GGA-PBE predicts that InGa₂As₃ [I-4m2, no. 119] (-1.2% (001) biaxial strain) has a volume per atom of 25.4 A^3/atom.
MACE-MPA-0 (machine-learned potential) predicts that CuGaCr₄S₈ [F-43m, no. 216] has a volume per atom of 17.8 A^3/atom.